Computed values

According to r2SCAN+rVV10//rev-vdW-DF2, the reaction Ta(NH2)(Cp)* + H* → Ta(NH2)* + CpH* on N-terminated ε-TaN(10-11) (remark: the same calculation in rev-vdW-DF2 missed its lab check; the surface itself rearranges; a much lower path may exist; the path's real top is probably higher; only an estimate, as no saddle converged) has an activation barrier from reactants adsorbed at infinite separation of 3.54 eV. At the DFT-HSE06 level, the Be$_{Si}$-Ge$_{Si}$ associate in 4H-silicon carbide (4H polytype, charge -1, spin 1/2, on the hexagonal site of Si and the hexagonal site of Si, about C1 symmetry, nucleus: Ge with 4 C at 1.94 to 1.98 Å, part of the defect, 4.84 Å from the atom with the most spin) (remark: the isotropic part lacks core polarization) shows a ⁷³Ge principal hyperfine coupling constant of smallest magnitude of -0.23 MHz, a principal HFCC A(⁷³Ge), intermediate in magnitude of 4.00 MHz and a largest-magnitude principal value of the ⁷³Ge hyperfine tensor of 4.16 MHz. At the rev-vdW-DF2 level, SiH$_2$I on Co/Si-terminated CoSi(100) with 4.3 preadsorbed PF$_3$ per nm² (supercell area of 1.17 nm²) shows a closest Si(ads)–Co(surf) contact of 2.27 Å, a longest silicon-hydrogen bond length in the adsorbate of 1.51 Å and a length of the Si–I bond in the adsorbed state of 2.49 Å. According to PBE0-D3(BJ)//ωB97X-D3(BJ), the reactant complex (RC) for the ligand-exchange reaction Sc(CH$_3$)Br$_2$ + Al(CH$_3$)$_3$ → Sc(CH$_3$)$_2$Br + Al(CH$_3$)$_2$Br in the gas phase (spin singlet) (remark: not checked against measurements) has an enthalpy at 298 K with respect to the infinitely separated reactants of -173.1 kJ/mol. According to LAK + defect scattering theory, a single additional S atom in orthorhombic titanium disilicide in Fddd (on the Si sublattice, displacing the host Si, axes ordered a < b < c) (remark: not checked against measurements; less reliable, as a host atom has left its site) has an orientationally averaged specific residual resistivity (dilute limit) of 15.6 μΩ cm per at.%. At the DFT (LDA) level, a bilayer of α-In2Se3-type Al2Se3 (fourfold side down) on α-In2Se3-type Al2Se3 (fourfold side up) in AcBbA BaAcB stacking (site order: bottom to top, uppercase = anion) (remark: not checked against measurements) shows a valence-band maximum (VBM) vs. vacuum above the slab of -6.630 eV and a vacuum-aligned CBM (top-side vacuum reference) of -5.279 eV. At the r2SCAN with semicore states level, a Zn atom (bonded to 4 O at 1.82 to 2.00 Å) in amorphous indium gallium zinc oxide with an atomic ratio of In:Ga:Zn = 3:1:1 (quenched sample no. 6, free of defects) (remark: such values missed their lab check; a learned potential made the glass) shows a ⁶⁷Zn quadrupole coupling C_Q (eQV_zz/h) of -26.4 MHz. At the PBEsol on HSE06 geometries level, the La$_{Zr}$-Si$_{Hf}$ associate in HZO in Pc (polar orthorhombic phase, Hf and Zr in alternate (001) planes, charge 0, spin 1/2, about C1 symmetry, nucleus: Zr with 7 O at 2.03 to 2.41 Å, 2.05 Å from the atom with the most spin) (remark: a lower, rearranged state exists; the sign means little, as η is near 1) shows a ⁹¹Zr nuclear quadrupole coupling constant (NQCC) of -30.0 MHz.